First-principles data

| formula | space group | functional | remark | formation energy from the elements [eV atom⁻¹] |
|---|---|---|---|---|
| La4CoIr3Ge4 | I-42m | BEEF-vdW | doubtful: it includes the strain energy of another functional's geometry | -0.72 |
| trigonal Eu3Bi2 | P-3m1 | SevenNet-0 (machine-learned potential) | - | -0.89 |